When a surface Si atom (bonded to 4 Si; 1.1 Å below the adsorbate-free surface's top heavy atom; one of 2 alike) beside reacted AlMe2Cl (split into CH3AlCl (on Si) and CH3 (on Si)) on clean silicon (111) surface with its 2×2 adatom–rest-atom reconstruction (coverage 0.65 per nm²) is calculated with r2SCAN on r2SCAN+rVV10 geometries (remark: the real surface's full reconstruction is left out; other products may be lower), the ground-state q_Bader(Si) is -0.04 e, the Bader atomic charge q(Si) in the core-hole final state, hole charge counted is -1.38 e and the difference between the highest and lowest initial-state Si 2p3/2 shifts of like atoms is 0.09 eV.
When a surface Si atom (bonded to 4 O, and to N of the adsorbate; 1.2 Å below the adsorbate-free surface's top heavy atom) beside intact adsorbed Hf(NEtMe)4 on non-crystalline SiO₂ carrying 4.1 fluorine atoms per nm² of surface (coverage 0.69 per nm²) is calculated with r2SCAN on r2SCAN+rVV10 geometries (remark: one small patch, and a learned potential made the glass; the surface is metastable, as it has a lower form), the ground-state q_Bader(Si) is 3.21 e and the Bader atomic charge q(Si) in the core-hole final state, hole charge counted is 3.25 e.